First-principles data

formula  space group  system  functional  remark  result
α-cristobalite SiO2(101) with 4.9 Q³ silanols/nm²  -  N atom (in C12H29HfN3; bonded to 2 C and Hf; N-C 1.46 Å, N-Hf 2.02 Å; one of 2 alike) of the adsorbed product of the step O-Hf(NEt2)3* + H → O-Hf(NEt2)2(NEtCHMe)* + H2 (earlier: Hf(NEt2)4 binds at O-H and loses NEt2 as HNEt2), adsorption density 0.61 nm⁻²  r2SCAN ΔSCF on r2SCAN+rVV10 geometries  not checked against measurements; the product may have lower forms  core-level N 1s binding-energy shift (relative to N bonded to 2 C and Hf in gaseous Hf(NEt2)4) 0.17 eV; initial-state part of the N 1s shift (relative to N bonded to 2 C and Hf in gaseous Hf(NEt2)4) 0.71 eV; final-state (screening) part of the N 1s shift (relative to N bonded to 2 C and Hf in gaseous Hf(NEt2)4) -0.54 eV
(2×2)-O_hcp/Ru(0001) at θ_O = 0.25  -  N atom (in C6H18N3Ti; bonded to 2 C and Ti; one of 2 alike) of the adsorbed product of the step Ti(NMe2)4 → Ti(NMe2)3* + NMe2*, adsorption density 0.99 nm⁻²  r2SCAN ΔSCF on r2SCAN+rVV10 geometries  not checked against measurements; the product may have lower forms; the hole is probably overscreened in this small cell  core-level N 1s binding-energy shift (relative to N bonded to 2 C and Ti in gaseous Ti(NMe2)4, after adding the adsorbate-free surface's work function) 0.09 eV; final-state (screening) part of the N 1s shift (relative to N bonded to 2 C and Ti in gaseous Ti(NMe2)4, after adding the adsorbate-free surface's work function) -1.67 eV
GaN  -  complex formed by a germanium-on-gallium substitution and the hydrogen interstitial, charge 0, atom: N with 4 Ga at 1.93 to 1.96 Å, 2.4 Å from the defect  r2SCAN ΔSCF  such values missed their lab check  core-level N 1s binding-energy shift (relative to the perfect crystal) -0.23 eV; initial-state part of the N 1s shift (relative to the perfect crystal) -0.21 eV; final-state (screening) part of the N 1s shift (relative to the perfect crystal) -0.02 eV
HfO2(-111) (monoclinic, hydroxylated, 2.3 terminal OH nm⁻² + 2.3 bridging OH nm⁻²)  -  N atom (in C7H11HfN; bonded to 2 C and Hf, and to Hf of the surface) of the adsorbed product of the step O-H* + O-Hf(C5H5)(NMe2)2* → (O)2Hf(C5H5)(NMe2)* + HNMe2 (earlier: HfCp(NMe2)3 binds at O-H and loses NMe2 as HNMe2), adsorption density 0.76 nm⁻²  HSE06 ΔSCF on r2SCAN+rVV10 geometries  not checked against measurements; the product may have lower forms  core-level N 1s binding-energy shift (relative to N bonded to 2 C and Hf in gaseous HfCp(NMe2)3) 0.18 eV
β-Si3N4  P63/m  complex formed by a silicon-on-nitrogen antisite and a silicon-on-nitrogen antisite, charge 0, on the N site with 3 Si at 1.73 Å, atom: N with 3 Si at 1.76 Å, 3.1 Å from the defect  r2SCAN ΔSCF  such values missed their lab check  core-level N 1s binding-energy shift (relative to the same site in the perfect crystal) 0.34 eV; core-level N 1s binding-energy shift (relative to the mean over N's sites in the perfect crystal) 0.04 eV; initial-state part of the N 1s shift (relative to the same site in the perfect crystal) 0.56 eV; final-state (screening) part of the N 1s shift (relative to the same site in the perfect crystal) -0.22 eV
clean CoSi2(111) with the surface stacking sequence Si/Co/Si  -  N atom (bonded to N, and to Co of the surface) of intact adsorbed N2, adsorption density 0.91 nm⁻²  RPBE ΔSCF on r2SCAN+rVV10 geometries  not checked against measurements  core-level N 1s binding-energy shift (relative to N bonded to N in gaseous N2, after adding the adsorbate-free surface's work function) -4.35 eV
diamond cubic Si  Fd-3m  C on Si's site next to N on Si's site, charge -1, atom: N with 3 Si at 1.83 Å, part of the defect  PBEsol ΔSCF on r2SCAN geometries  such values missed their lab check; one k-point can split like atoms by about 0.3 eV  core-level N 1s binding-energy shift (relative to N on Si's site at charge -1) 0.21 eV
wurtzite AlN  P63mc  Ta on Al's site, charge +2, atom: N with 1 Ta at 1.94 Å and 3 Al at 1.94 to 1.96 Å, 1.9 Å from the defect  PBEsol ΔSCF on r2SCAN geometries  such values missed their lab check  core-level N 1s binding-energy shift (relative to the perfect crystal) 1.68 eV
pristine Cu(111)  -  N atom (bonded to 2 N, and to Cu of the surface) of intact adsorbed benzotriazole, adsorption density 1.14 nm⁻²  PBEsol ΔSCF on r2SCAN+rVV10 geometries  not checked against measurements  core-level N 1s binding-energy shift (relative to N bonded to 2 N in gaseous benzotriazole, after adding the adsorbate-free surface's work function) -1.11 eV